Computed values

We ran HSE12s on cubic NiAl$_{12}$ in Im-3, no. 204 and found that its calculated band gap is 0.00 eV.